DFT results

[an optimally tuned hybrid (PBE-based)] BaO (P42/mmc): tuned amount of Fock exchange in the short range = 22.3 %, spread of the WF selected for tuning = 1.37 Å²